Calculated properties

formula & system & method & electron affinity [eV] & experiment \\
\hline
rock-salt barium monoselenide (110) & t_film = 4.7 Å & PBE+D3 & 1.80 & BaSe (cubic, Fm-3m): electron affinity = 0.95 eV (298 K) \\